P₂N₇H₁₂Br (P1̄) by r2SCAN+rVV10 → electron effective mass m* 0.48 m0
1T-PtS₂ by r2SCAN+rVV10 → electron effective mass m* 0.35 m0
LiGaCl₃ (Pnma) by r²SCAN → electron effective mass m* 2.50 m0
vacancy-ordered double perovskite Rb₂TiBr₆ by r2SCAN+rVV10 → electron effective mass m* 2.60 m0